Computed values

r2SCAN meta-GGA gives Sb on Si's site next to interstitial C in diamond cubic Si (Fd-3m) (charge +1, Cs symmetry, local vibrational mode: the 3rd highest of 3, mostly of atoms other than the defect's C) (remark: less sure, as it changed much in a smaller cell) a harmonic wavenumber of 528 cm-1.
RPBE at r²SCAN's lattice gives Al on Si's site next to C on Si's site in α-quartz SiO2 (P3221) (charge -1, C1 symmetry, local vibrational mode: the highest of 5, mainly a stretch of O-C) (remark: its lab check passed, but had no case like this; may lie within the host's longitudinal optical band) a harmonic wavenumber of 1233 cm-1.